Crystal  Symmetry  Functional  Mean distance from the Ti site to its 10 nearest neighbours [Å]
Ge3SiTi2  #8  r²SCAN  2.762